[r2SCAN+rVV10] HgCs3I3 (#148): Cs 5p electron count per atom (filled states) = 6.0, occupied Cs 5p band centre relative to the VBM = -7.17 eV, Hg 5d electron count per atom (filled states) = 10, occupied Hg 5d band centre relative to the VBM = -4.65 eV, I 5p electron count per atom (filled states) = 5.8, occupied I 5p band centre relative to the VBM = -0.56 eV